Computed values

At the r²SCAN+rVV10 level, one F atom on a suspended h-BN monolayer with a V_B whose 3 rim atoms are O-substituted (remark: not checked against measurements; roughly relaxed, and needn't be a minimum or a saddle) shows a total energy referenced to the isolated atom, held at the widest channel's constriction of 4.49 eV.